DFT results

Q: What does LAK give for InGa3ScAlN6 (R3) (remark: doubtful: it includes the strain energy of another functional's geometry)?
A: The InGa$_{3}$Al$_{2}$N$_{6}$–InGa$_{3}$Sc$_{2}$N$_{6}$ mixing energy (R3 endmembers as reference) is -0.684 meV atom⁻¹.